Calculated properties

According to a collision-limit estimate on r2SCAN-D4//PBE0-D3(BJ), the gas-phase reaction Zr(iBu)(OMe)3 → Zr(OMe)3 + iBu (remark: not checked against measurements) has a log10 of an upper bound on the high-pressure rate constant in s⁻¹ (200 °C) of -8.2, a log10 of an upper bound on the high-pressure rate constant in s⁻¹ (300 °C) of -3.2 and a log10 of an upper bound on the high-pressure rate constant in s⁻¹ (400 °C) of 0.3.